Computed values

[DFT (r2SCAN)] SSc7 (space group Cmcm, no. 63) (remark: metallic, and in good metals electrons carry most of the heat): B/G = 1.66, speed of longitudinal sound waves = 6.04 km/s, shear wave velocity = 3.49 km/s, mean sound speed = 3.87 km/s, Debye temperature θD = 408 K, minimum lattice thermal conductivity = 0.91 W/(m K)
[DFT (r2SCAN)] CuNi3Si4Y2 (space group P-4m2, no. 115): plasma frequency ωp = 5.20 eV, root-mean-square Fermi velocity = 6.57 ×10⁵ m/s, ρ0λ product = 12.1 ×10⁻¹⁶ Ω m², minimum unscreened plasma frequency = 4.31 eV, largest intraband plasma frequency = 5.59 eV, product of resistivity and electron mean free path along the most favourable axis = 10.4 ×10⁻¹⁶ Ω m²
[r2SCAN+rVV10] BiPRb2Sn2 (space group P3m1, no. 156): percentage of solar radiation absorbed by an opaque slab = 65 %, visible light transmittance of a 10 nm film = 33 %, bandwidth of hyperbolic dispersion = 0.00 eV, mean ε2 over 800–2500 nm (interband only, no Drude term) = 2.4
[DFT (r2SCAN)] Li7P3S11 (space group P-1, no. 2): computed min. direct gap = 3.01 eV
[r2SCAN+rVV10] La3NZn (space group R-3c, no. 167): plasma frequency ωp = 1.37 eV, root-mean-square Fermi velocity = 2.81 ×10⁵ m/s, ρ0λ product = 85.4 ×10⁻¹⁶ Ω m², minimum unscreened plasma frequency = 1.29 eV, largest intraband plasma frequency = 1.52 eV, product of resistivity and electron mean free path along the most favourable axis = 83.6 ×10⁻¹⁶ Ω m²
[DFT (r2SCAN)] Fe4Ga8La (space group I4/mmm, no. 139): largest spin magnetic moment in an atom-centered sphere = 2.41 Bohr magnetons, stabilization energy of the best altermagnetic state over the best competing magnetic state = -19 meV per magnetic atom
[DFT (r2SCAN)] Rh3Sc2Zr (space group Cmmm, no. 65): real dielectric function ε1(633 nm) = -3.0, Im(ε) at 633 nm = 12
[r2SCAN+U shifted to the HSE06 gap] Br2Ni5O12Se4 (space group P-1, no. 2): lowest photon energy with direct absorption coefficient α_dir ≥ 1 μm⁻¹ = 4.40 eV, computed E_onset − Eg = 0.13 eV, lowest photon energy with direct absorption coefficient α_dir ≥ 10 μm⁻¹ = 4.71 eV, coefficient of direct absorption for 589 nm light = 0.00 per μm, limiting efficiency of a 0.5-micrometre-thick solar cell based on the direct absorption spectrum = 0.0 %
[r2SCAN+rVV10] C16H18Cl2N2Pd (space group P-1, no. 2): energy above the convex hull = 185 meV per atom, E_coh per atom = 4.78 eV per atom, volumetric mass density = 1.77 g/cc
[DFT (r2SCAN)] AuCu4Ga2 (space group Immm, no. 71): interband contribution to ε2 at 0.5 eV = 82, interband contribution to ε2 at 0.75 eV = 45, interband contribution to ε2 at 1 eV = 23, interband contribution to ε2 at 1.25 eV = 19, interband contribution to ε2 at 1.5 eV = 15, interband contribution to ε2 at 2 eV = 12
[r2SCAN+rVV10] Cs3CdBr5 (space group I4/mcm): elastic constant C11 = 20.6 GPa, elastic constant C12 = 7.5 GPa, elastic constant C13 = 11.6 GPa, elastic constant C33 = 21.4 GPa, elastic constant C44 = 11.0 GPa, elastic constant C66 = 8.2 GPa
[r2SCAN shifted to the HSE06 gap] Bi2CaO4 (space group C2/c, no. 15): zero-frequency electronic refractive index = 2.13, clamped-ion dielectric permittivity ε(∞) = 4.53, real part of the complex refractive index at 589 nm = 2.21, long-wavelength birefringence = 0.068, birefringence value (Δn) at λ = 589 nm = 0.081, reciprocal dispersive power = 18